{"formula": "substrate-free ZrO2 film with a thickness of 3 cation layers, cut parallel to the (001) plane of the polar Pca21 crystal", "case": "polar axis along c, 2 H2O adsorbed on each surface and 1 H⁺ transferred from the positive to the negative surface per 27 Å² cell", "xc": "r²SCAN+rVV10", "remark": "not checked against measurements", "tensile (+) or compressive (−) surface stress along the cell's 5.06 Å axis [N/m]": 0.08, "surface stress component perpendicular to the 5.06 Å axis (positive in tension) [N/m]": -1.16, "shear surface stress along the 5.06 Å cell edge (absolute value) [N/m]": 1.02}
{"formula": "vacuum-separated Hf0.5Zr0.5O2 (110) slab containing 6 cation planes and constructed from the tetragonal structure (space group P42/nmc)", "case": "Miller indices referred to a 3.6 × 3.6 × 5.2 Å cell, alternating Hf and Zr planes, clean surface", "xc": "r²SCAN+rVV10", "remark": "not checked against measurements; it may have no barrier to the lower form; only metastable", "tensile (+) or compressive (−) surface stress along the cell's 5.06 Å axis [N/m]": 4.14, "surface stress component perpendicular to the 5.06 Å axis (positive in tension) [N/m]": 6.28, "shear surface stress along the 5.06 Å cell edge (absolute value) [N/m]": 0.03}